GdIrCu in Imma
functional: r2SCAN
perceptual lightness L*: 80
a* value: 0.00
CIE b*: 1
C* (CIELAB color): 1

Sc6AlAs2Se3 in C2/m
functional: r2SCAN
perceptual lightness L*: 66
a* value: 2
CIE b*: 5
C* (CIELAB color): 6

BaPtGa2 in Cmcm
functional: r2SCAN
perceptual lightness L*: 77
a* value: -2
CIE b*: 15
C* (CIELAB color): 16

BaNi3Ga2 in C2/m
functional: r2SCAN
perceptual lightness L*: 78
a* value: 0.00
CIE b*: 5
C* (CIELAB color): 5

Hf2Pt3Cu in P4mm
functional: r2SCAN
perceptual lightness L*: 69
a* value: -3
CIE b*: -4
C* (CIELAB color): 5

BaAu12Al6 in R-3m
functional: r2SCAN
perceptual lightness L*: 90
a* value: -1
CIE b*: 5
C* (CIELAB color): 5

ZrNi6Si4 in P-6m2
functional: r2SCAN
perceptual lightness L*: 74
a* value: 2
CIE b*: 1
C* (CIELAB color): 2

Ca2GaGe in Amm2
functional: r2SCAN
perceptual lightness L*: 73
a* value: 4
CIE b*: 3
C* (CIELAB color): 5

NbFe4Ag in F-43m
functional: r2SCAN
perceptual lightness L*: 81
a* value: -3
CIE b*: 8
C* (CIELAB color): 8

SrRh3C in Pm-3m
functional: r2SCAN
perceptual lightness L*: 82
a* value: -3
CIE b*: 6
C* (CIELAB color): 6

BaCa2YAu4 in R-3m
functional: r2SCAN
perceptual lightness L*: 77
a* value: -5
CIE b*: 21
C* (CIELAB color): 21

Pu3Sb in Pm-3m
functional: r²SCAN+rVV10
perceptual lightness L*: 78
a* value: 0.00
CIE b*: 5
C* (CIELAB color): 5

Ba3Rh2Sn4 in C2/m
functional: r2SCAN
perceptual lightness L*: 72
a* value: 1
CIE b*: 4
C* (CIELAB color): 4

LaYNi2 in Pmc21
functional: r2SCAN
perceptual lightness L*: 79
a* value: 0.00
CIE b*: 0.00
C* (CIELAB color): 0.00

ScIr2PdB in P4/mmm
functional: r2SCAN
perceptual lightness L*: 79
a* value: -1
CIE b*: 6
C* (CIELAB color): 6

Ta6NiAu in Pm-3
functional: r2SCAN
perceptual lightness L*: 85
a* value: -2
CIE b*: 0.00
C* (CIELAB color): 2